DFT results

Crystal; Space group; Case; Functional; Formation energy per atom [eV/atom]
KBa3GeSe3; I-43m; without spin polarization; r2SCAN; -1.78